Calculated properties

Calculations on SrIr₄Bi₁₂ in Im3̄ with r²SCAN+rVV10 yield a calculated band-gap energy of 0.0 eV.
With r²SCAN+rVV10, we obtain for C₉H₁₁FN₂O₃ in P1̄ a second-order elastic constant C45 of 0.0 GPa, a second-order elastic constant C46 of 1.6 GPa and a second-order elastic constant C56 of -2.1 GPa.